[SCAN] BaCaRuBO6 [F-43m] (remark: not the ground state; doubtful: it includes the strain energy of another functional's geometry): formation energy = -1.92 eV/atom
[GGA-PBEsol] Nb3VAu2 [P-1]: formation energy = -0.11 eV/atom